According to GGA-PBEsol, LaGaAs (I-4m2) (-3% biaxial strain in the (100) plane, other dimensions held) has a mean NN distance of 2.658 Å, a minimum distance from As to its nearest neighbors of 2.409 Å and a maximum first-shell bond length around arsenic of 2.417 Å.

At the DFT-LDA level, CsKO (F-43m) (+1.6% biaxial (111) strain at constant perpendicular cell length) shows a mean NN distance of 2.848 Å, a minimum distance from O to its nearest neighbors of 2.834 Å and a maximum first-shell bond length around oxygen of 2.903 Å.

According to GGA-PBEsol, TlSr2AsCl2 (P-6m2) (keeping the KSr2AsCl2 lattice) has a mean NN distance of 3.110 Å and a Tl-site bond length averaged over the 6 nearest neighbours of 3.241 Å.

At the GGA-PBE level, a 2D slab of InSbTe3 (keeping the BiSbTe3 lattice) shows a mean NN distance of 3.013 Å, a thickness t measured between outermost atomic centres of 7.146 Å and an In-site bond length averaged over the 6 nearest neighbours of 3.084 Å.

According to GGA-PBEsol, a 2D slab of ZrSnS2Se2 has a mean NN distance of 2.604 Å, a thickness t measured between outermost atomic centres of 3.230 Å, a lattice parameter a of 3.681 Å, a b-axis lattice constant of 6.534 Å and a Zr-site bond length averaged over the 6 nearest neighbours of 2.610 Å.

At the r²SCAN+D3(BJ) level, BiSbSeTe2 (C2/m) (+1.6% biaxial (100) strain at constant perpendicular cell length) shows a mean NN distance of 3.013 Å, a minimum distance from Sb to its nearest neighbors of 2.967 Å and a maximum first-shell bond length around antimony of 3.088 Å.

According to GGA-PBEsol, HfZr2SiO8 (P-4m2) (on the lattice of HfZr2TiO8) has a mean NN distance of 2.004 Å and a Si-site bond length averaged over the 4 nearest neighbours of 1.942 Å.

At the DFT-LDA level, rock salt tin(II) sulfide (Fm-3m) (keeping the SnSe lattice) shows a mean NN distance of 2.944 Å and a S-site bond length averaged over the 6 nearest neighbours of 2.944 Å.